Computed values

[Y(C10H12N2O8)(H2O)2]⁻ in aqueous solution, dodecahedral, singlet, ligand bound by 2 amine N and 4 carboxyl O; ligand, in any protonation state: ethylenediaminetetraacetate; B3LYP-D4/C-PCM with 12 explicit outer waters; ⟨r(Y–O_carboxyl)⟩: 2.320 angstrom; average Y–N(amine) bond length: 2.621 angstrom; d_avg(Y–OH₂): 2.417 angstrom; number of H-bonds donated to outer-shell waters: 4; number of H-bonds accepted by the solute from the outer waters: 10